{"compound": "otherwise Cl-terminated Si(001)-(2×1)", "system": "reaction SiCl4(g) → SiCl3* + Cl* (dissociative adsorption) at the two atoms of one dimer (bare Si and bare Si), cell area 2.36 nm²", "method": "r²SCAN+rVV10", "remark": "not checked against measurements", "E_ads before reaction (negative = bound) [eV]": -0.49, "ΔE_rxn (separated reactants → product) [eV]": -2.11}